Relaxed structures from a DFT study of these cases:
- Nb in place of one Rh atom in the top plane of the Rh(110) surface
- Nb in place of one Rh atom 1.2 Å below the Rh(110) surface
- Nb in place of one Rh atom 4.0 Å below the Rh(110) surface
- Nb in place of one Rh atom 5.2 Å below the Rh(110) surface

They can include metastable forms, forms that only their symmetry keeps from distorting, and reference structures, such as a clean host or a free molecule. Many lattices were held, and may come from another functional. Learned potentials proposed many of the starting structures, and made any amorphous part.

A slab (1 Nb and 47 Rh atoms), relaxed in rev-vdW-DF2 with the first 12 atoms held:
48
Lattice="8.0755 0 0 -2.6918 7.6136 0 0 0 22.9" pbc="T T F"
Rh 5.832 0.634 5.5
Rh 1.346 1.903 5.5
Rh 4.935 3.172 5.5
Rh 0.449 4.441 5.5
Rh 4.038 5.71 5.5
Rh -0.449 6.979 5.5
Rh 0 0 6.846
Rh 3.589 1.269 6.846
Rh -0.897 2.538 6.846
Rh 2.692 3.807 6.846
Rh -1.794 5.076 6.846
Rh 1.794 6.345 6.846
Rh 5.831 0.633 8.14
Rh 1.347 1.905 8.14
Rh 4.935 3.171 8.134
Rh 0.451 4.44 8.139
Rh 4.036 5.712 8.139
Rh -0.449 6.98 8.134
Rh 3.589 1.269 9.533
Rh 7.174 2.541 9.545
Rh 2.694 3.809 9.541
Rh -1.795 5.076 9.512
Rh 1.793 6.342 9.541
Rh -2.688 7.611 9.545
Rh 5.835 0.632 10.822
Rh 1.343 1.906 10.822
Rh 4.942 3.176 10.817
Rh 0.447 4.439 10.82
Rh 4.04 5.713 10.82
Rh -0.455 6.975 10.817
Rh 8.073 0.002 12.201
Rh 3.589 1.269 12.151
Rh -0.895 2.536 12.201
Rh 2.723 3.807 12.172
Rh -1.795 5.076 12.209
Rh 1.764 6.345 12.172
Rh 5.817 0.632 13.561
Rh 1.362 1.906 13.561
Rh 4.95 3.184 13.604
Rh 0.435 4.449 13.597
Rh 4.052 5.702 13.597
Rh -0.463 6.968 13.604
Rh 3.589 1.269 14.765
Rh -0.895 2.544 14.805
Rh 2.679 3.803 14.777
Nb -1.794 5.076 14.762
Rh 1.808 6.349 14.777
Rh 5.382 7.607 14.805

A slab (1 Nb and 47 Rh atoms), relaxed in rev-vdW-DF2 with the first 12 atoms held:
48
Lattice="8.0755 0 0 -2.6918 7.6136 0 0 0 22.9" pbc="T T F"
Rh 5.832 0.634 5.5
Rh 1.346 1.903 5.5
Rh 4.935 3.172 5.5
Rh 0.449 4.441 5.5
Rh 4.038 5.71 5.5
Rh -0.449 6.979 5.5
Rh 0 0 6.846
Rh 3.589 1.269 6.846
Rh -0.897 2.538 6.846
Rh 2.692 3.807 6.846
Rh -1.794 5.076 6.846
Rh 1.794 6.345 6.846
Rh 5.83 0.636 8.143
Rh 1.348 1.906 8.14
Rh 4.935 3.172 8.121
Rh 0.447 4.439 8.14
Rh 4.04 5.708 8.143
Rh -0.449 6.979 8.135
Rh 8.072 0.002 9.533
Rh 3.595 1.273 9.541
Rh 7.168 2.533 9.541
Rh 2.702 3.812 9.541
Rh 6.276 5.072 9.541
Rh 1.798 6.343 9.533
Rh 5.831 0.632 10.828
Rh 1.359 1.902 10.802
Rh 0.436 4.442 10.802
Rh 4.039 5.712 10.828
Rh -0.449 6.979 10.792
Rh 4.935 3.172 10.852
Rh 0.003 0.002 12.179
Rh 3.585 1.271 12.191
Rh -0.891 2.541 12.191
Rh 2.686 3.804 12.191
Rh -1.79 5.074 12.191
Rh 1.791 6.343 12.179
Rh -0.449 6.979 13.532
Rh 5.831 0.645 13.561
Rh 1.363 1.897 13.552
Rh 0.432 4.448 13.551
Rh 4.039 5.7 13.561
Nb 4.935 3.172 13.664
Rh 3.575 1.279 14.814
Rh -0.884 2.554 14.81
Rh 2.679 3.791 14.81
Rh -1.78 5.066 14.814
Rh 1.799 6.348 14.761
Rh 5.379 7.611 14.761

A slab (1 Nb and 47 Rh atoms), relaxed in rev-vdW-DF2 with the first 12 atoms held:
48
Lattice="8.0755 0 0 -2.6918 7.6136 0 0 0 22.9" pbc="T T F"
Rh 5.832 0.634 5.5
Rh 1.346 1.903 5.5
Rh 4.935 3.172 5.5
Rh 0.449 4.441 5.5
Rh 4.038 5.71 5.5
Rh -0.449 6.979 5.5
Rh 0 0 6.846
Rh 3.589 1.269 6.846
Rh -0.897 2.538 6.846
Rh 2.692 3.807 6.846
Rh -1.794 5.076 6.846
Rh 1.794 6.345 6.846
Rh 5.834 0.634 8.148
Rh 1.368 1.899 8.13
Rh 0.426 4.445 8.13
Rh 4.036 5.711 8.148
Rh -0.449 6.979 8.121
Rh 4.935 3.172 8.162
Rh 0.003 0 9.546
Rh 3.591 1.275 9.545
Rh -0.897 2.543 9.543
Rh 2.691 3.802 9.543
Rh 6.279 5.07 9.545
Rh 1.792 6.344 9.546
Rh 5.827 0.655 10.831
Rh 1.347 1.898 10.825
Rh 0.447 4.447 10.825
Rh 4.043 5.689 10.831
Rh -0.449 6.979 10.825
Nb 4.935 3.172 10.871
Rh 0.008 0.004 12.19
Rh 3.581 1.262 12.199
Rh -0.881 2.54 12.199
Rh 2.675 3.805 12.199
Rh -1.786 5.083 12.199
Rh 1.786 6.341 12.19
Rh 5.832 0.635 13.572
Rh 1.368 1.9 13.618
Rh 4.935 3.172 13.584
Rh 0.427 4.445 13.618
Rh 4.038 5.71 13.573
Rh -0.449 6.979 13.656
Rh 3.594 1.263 14.796
Rh -0.894 2.528 14.796
Rh 2.689 3.817 14.796
Rh 6.276 5.081 14.796
Rh 1.812 6.346 14.782
Rh 5.366 7.612 14.782

A slab (1 Nb and 47 Rh atoms), relaxed in rev-vdW-DF2 with the first 12 atoms held:
48
Lattice="8.0755 0 0 -2.6918 7.6136 0 0 0 22.9" pbc="T T F"
Rh 5.832 0.634 5.5
Rh 1.346 1.903 5.5
Rh 4.935 3.172 5.5
Rh 0.449 4.441 5.5
Rh 4.038 5.71 5.5
Rh -0.449 6.979 5.5
Rh 0 0 6.846
Rh 3.589 1.269 6.846
Rh -0.897 2.538 6.846
Rh 2.692 3.807 6.846
Rh -1.794 5.076 6.846
Rh 1.794 6.345 6.846
Rh 5.834 0.635 8.149
Rh 1.342 1.9 8.147
Rh 4.944 3.173 8.148
Rh 0.439 4.441 8.148
Rh 4.042 5.714 8.147
Rh -0.451 6.979 8.149
Rh 3.581 1.29 9.544
Nb 2.692 3.807 9.524
Rh 1.803 6.324 9.544
Rh 0 0 9.558
Rh -0.896 2.534 9.555
Rh -1.796 5.08 9.555
Rh 5.835 0.636 10.828
Rh 1.348 1.91 10.831
Rh 4.934 3.176 10.835
Rh 0.45 4.438 10.835
Rh 4.036 5.704 10.831
Rh -0.451 6.978 10.828
Rh 0 0 12.232
Rh 3.591 1.269 12.192
Rh -0.872 2.536 12.216
Rh 2.692 3.807 12.205
Rh 6.255 5.078 12.216
Rh 1.792 6.345 12.192
Rh 5.831 0.637 13.583
Rh 1.352 1.908 13.579
Rh 4.931 3.171 13.598
Rh 0.452 4.443 13.598
Rh 4.032 5.706 13.579
Rh -0.448 6.976 13.583
Rh 0 0 14.806
Rh 3.584 1.269 14.786
Rh -0.897 2.539 14.793
Rh 2.692 3.807 14.839
Rh -1.795 5.075 14.793
Rh 1.799 6.345 14.786
